DFT results

Compound	Theory	Remark	Result
an adatom of Au on free-standing monolayer 1T-PtSe2	HSE06 hybrid DFT	such sites, shapes and spins missed their lab check	height of the Au atom above the sheet's outer atomic plane (charge 0) 1.79 Å; Bader charge of the Au atom (charge 0) 0.02 e; net spin moment (charge -1) 0.0 μB; distance from the Au atom to its nearest neighbour, Se (charge -1) 2.75 Å; height of the Au atom above the sheet's outer atomic plane (charge -1) 1.80 Å; Bader charge of the Au atom (charge -1) -0.17 e
Au adatom on free-standing penta-PdS2 monolayer	HSE06 hybrid DFT	such sites, shapes and spins missed their lab check	height of the Au atom above the sheet's outer atomic plane (charge 0) 1.95 Å; Bader charge of the Au atom (charge 0) -0.08 e; net spin moment (charge -1) 0.0 μB; distance from the Au atom to its nearest neighbour, S (charge -1) 2.27 Å; Bader charge of the Au atom (charge -1) 0.10 e